Calculated properties

| formula | system | method | remark | result |
|---|---|---|---|---|
| (10-14)-oriented NiCl2 surface | ligand transfer Cl* + HCOOH → HCOO* + HCl, which hands HCOO to a top Ni atom (originally bonded to 5 Cl), simulation cell with a 1.44 nm² cross-section parallel to the surface | RPBE//r2SCAN+rVV10 | r2SCAN+rVV10 missed its lab check on barriers; a lower path may exist | activation energy from the adsorbed state 1.30 eV; ΔE_TS (relative to the separated reactants) 1.01 eV; reverse barrier from the adsorbed products 0.07 eV; overall activation energy with desorption included, taken as the largest climb from any state to a later one 1.30 eV |
| CaMgSi2O6 glass | reaction Si-O + H2O → Si-OH + H-O of one molecule with one Si-O bond, single typical site, bond length 1.62 Å, target Si coordination: 4 O, leaving O coordination: 1 Si and 2 Ca, angles to the bond at O: 94°, 108° | rev-vdW-DF2 on r2SCAN+rVV10 geometries | barely checked against measurements; a learned potential made the glass; other bonds change too; probably about 0.2 eV too low, to judge by coupled cluster on molecules; the search is unsure in glasses with a metal; the highest of 2 saddles; includes the molecule's move from another atom, where it may react more easily; a higher saddle may lie on the way | activation energy relative to the molecule's lowest-energy state next to the bond 0.94 eV |
| bare Ru(0001) | reaction Ru(C6H6)(chd) → C12H13Ru* + H* (by C-H scission; Ru(C6H6)(chd) = (benzene)(1,3-cyclohexadiene)ruthenium), 1.01 nm² cell | optB88-vdW//r2SCAN+rVV10 | r2SCAN+rVV10 missed its lab check on barriers; crowded by its periodic images; the adsorbed molecule has a nearly broken bond | activation barrier from the adsorbed state 0.77 eV |
| clean Si(001)-2×1 | reaction Sb (second layer) + Si (top layer) → Sb (top layer) + Si (second layer) (direct exchange between the top two layers; the two bonded atoms swap places directly, with no adatom or vacancy to help), 2.36 nm² cell | r2SCAN+rVV10 | not checked against measurements; a bare dimer is flat rather than buckled in some state; its electronic state is in doubt | activation energy barrier (E_a) 0.83 eV; E_a,rev 2.06 eV |
| (-111) face of β-ZrF4 | ligand transfer F* + BCl3 → Cl* + BFCl2, which hands Cl to a top Zr atom (originally bonded to 6 F), simulation cell with a 1.80 nm² cross-section parallel to the surface | HSE06-D3(BJ)//r2SCAN+rVV10 | r2SCAN+rVV10 missed its lab check on barriers | activation energy from the adsorbed state 0.52 eV; ΔE_TS (relative to the separated reactants) -0.02 eV; reverse barrier from the adsorbed products 0.77 eV; overall activation energy with desorption included, taken as the largest climb from any state to a later one 0.52 eV |
| half-OH, half-H terminated Si(100)-(2×1) surface (one of each per dimer, every OH on the same side of the row) | etch step (*Si)2(*SiH)Si(OH) + HF(g) + HF(g) → (*Si)2(*SiH)SiF + HF(g) + H2O(g) (HF replacing OH, with a second HF as the proton's relay), simulation cell with a 1.18 nm² cross-section parallel to the surface | RPBE//r2SCAN+rVV10 | r2SCAN+rVV10 missed its lab check on barriers; a barrierless path may exist; a higher saddle may lie on the way; the saddle covers only a later part of the step | activation energy from the adsorbed state 0.68 eV; ΔE_TS (relative to the separated reactants) 0.02 eV; overall activation energy with desorption included, taken as the largest climb from any state to a later one 0.68 eV |
| Mo(110) bearing 0.9 terrace F per nm² | etch step *MoOF + *F → MoOF2(g) (the Mo is an adatom, and takes F from the terrace), simulation cell with a 1.12 nm² cross-section parallel to the surface | rev-vdW-DF2//r2SCAN+rVV10 | not checked against measurements | forward activation energy 0.81 eV; reverse barrier from the adsorbed products 0.34 eV |
| mixed OH- and H-terminated Ge(100)-(2×1), one of each on every dimer, OH all on one side of the dimer row | reaction O-H* + GaMe3 → O-GaMe2* + CH4 (first ligand exchange), cell cross-section 1.28 nm² parallel to the surface | HSE06-D3(BJ)//r2SCAN+rVV10 | r2SCAN+rVV10 missed its lab check on barriers | activation energy from the adsorbed state 1.01 eV; energy of the transition state above the separated reactants -0.04 eV; reverse barrier from the adsorbed products 1.48 eV; overall reaction barrier, maximum energy rise from any state to a subsequent state, including product desorption 1.01 eV |
| adsorbate-free Co(0001) | etch step CHF3(g) → CHF2 (on 2 Co) + F (on 3 Co) (CHF3 breaking its C-F bond), simulation cell with a 0.84 nm² cross-section parallel to the surface | rev-vdW-DF2//r2SCAN+rVV10 | not checked against measurements | activation energy from the adsorbed state 1.40 eV; ΔE_TS (relative to the separated reactants) 1.25 eV; reverse reaction barrier 1.60 eV; max_(i<j) (E_j − E_i) along the reaction path 1.40 eV |
| bare W(110) | reaction C5H13O2Si* → C3H7* + C2H6O2Si* at a full inhibitor layer of trimethoxy(propyl)silane (bound by Si(nPr)(OMe)3 → SiC5H13O2* + CH2O* + ½ H2; 2.0 per nm²), 1.48 nm² cell | r2SCAN+rVV10 | this method missed its lab check on layers' densities and losses; an unconfirmed saddle | kinetic barrier 1.35 eV |
| β-Si3N4(0001) with 6.0 OH and 6.0 NH per nm² | reaction O-H* + HfCl4 → O-HfCl3* + HCl, 1.50 nm² cell | ωB97M-V//r2SCAN+rVV10 | r2SCAN+rVV10 missed its lab check on barriers; a lower path may exist; includes a surface proton's move; the slab has a lower form | activation barrier from the adsorbed state 1.64 eV |
| α-quartz SiO2(0001) with 9.7 geminal silanols per nm² | etch step (*O)SiF3 + HCl(g) → *OH + SiClF3(g) (HCl breaking the last Si-O back bond; once the site has reacted with 1 HF), 1.44 nm² cell | RPBE//r2SCAN+rVV10 | r2SCAN+rVV10 missed its lab check on barriers | activation energy from the adsorbed state 1.76 eV; ΔE_TS (relative to the separated reactants) 1.81 eV; reverse barrier from the adsorbed products 2.14 eV; overall activation energy with desorption included, taken as the largest climb from any state to a later one 1.81 eV |
| OH-terminated α-Al2O3(0001) with a bridging-OH coverage of 15.3 per nm² | reaction O-H* + AlCl3 → O-AlCl2* + HCl (first ligand exchange), cell cross-section 1.37 nm² parallel to the surface | rev-vdW-DF2//r2SCAN+rVV10 | r2SCAN+rVV10 missed its lab check on barriers | activation energy from the adsorbed state 1.04 eV; energy of the transition state above the separated reactants -1.67 eV; reverse barrier from the adsorbed products 0.36 eV; overall reaction barrier, maximum energy rise from any state to a subsequent state, including product desorption 1.23 eV |
| bare amorphous InGaZnO4 | reaction Hf(NMe2)3* → Hf(NMe2)2* + NMe2* (further dissociation; following Hf(NMe2)4 → Hf(NMe2)3* + NMe2*; the grafted Hf is bonded to two O of the surface), cell cross-section 1.16 nm² parallel to the surface | HSE06-D3(BJ)//r2SCAN+rVV10 | not checked against measurements; one patch of a glass that a learned potential made; other bonds change too | transition-state energy relative to an intermediate 0.96 eV; reverse barrier from an intermediate 1.25 eV |
| fluorinated (010)-oriented beta-phase Ga2O3, fluorine areal density 11.6×10¹⁴ cm⁻² | ligand transfer F* + Hhfac → hfac* + HF, which hands hfac to a top Ga atom (originally bonded to 3 F and 2 O), simulation cell with a 1.37 nm² cross-section parallel to the surface | RPBE//r2SCAN+rVV10 | r2SCAN+rVV10 missed its lab check on barriers; a lower path may exist; the surface is metastable, as it has a lower form | activation energy from the adsorbed state 0.98 eV; ΔE_TS (relative to the separated reactants) 0.95 eV; reverse barrier from the adsorbed products 0.48 eV; overall activation energy with desorption included, taken as the largest climb from any state to a later one 0.98 eV |
| clean AlAs(110) | reaction SiH4(g) → SiH3* + H* (dissociative adsorption; SiH3 goes to the As atom and H to the Al atom) at two bonded surface atoms (bare Al and bare As), 1.36 nm² cell | HSE06-D3(BJ)//r2SCAN+rVV10 | r2SCAN+rVV10 missed its lab check on barriers | activation energy from the adsorbed state 0.76 eV; ΔE_TS (vs. separated reactants) 0.21 eV; E_a,rev 1.12 eV; effective activation barrier E_eff (maximum height of any state above any preceding state) 0.76 eV |